Computed values

The etch step (*O)SiF3 + Cl2(g) → *OCl + SiClF3(g) (Cl2 breaking the last Si-O back bond; once the site has reacted with 1 HF) on amorphous SiO2 with 4.1 F per nm² (at a site where one Si atom starts bonded to F at 1.56, F at 1.56, F at 1.57, O at 1.60 Å, 1.45 nm² cell) was studied in RPBE//r²SCAN+rVV10 (remark: not checked against measurements; one patch of a glass that a learned potential made; one site of one small amorphous model; the surface is metastable, as it has a lower form), where its initial-state adsorption energy E_ads (negative values indicate binding) equals 0.12 eV, its reaction energy from the separated reactants to the separated products equals 1.09 eV, its ΔE_rxn (separated reactants → separated products, most favourable site found) equals 1.13 eV, its final-state energy before desorption, relative to the separated reactants equals 1.29 eV and its product desorption energy equals -0.20 eV.

Within RPBE//r²SCAN+rVV10, the etch step (*Ge)2(*GeF)GeF + HF(g) → (*Ge)2GeF2 + *GeHF (HF breaking the Ge-Ge dimer bond) on F-Ge(100) surface (2×1, 1 F on each dimer atom) (1.28 nm² cell) (remark: not checked against measurements) is found to have a binding energy of the reactant to the surface (negative if bound) of -0.14 eV.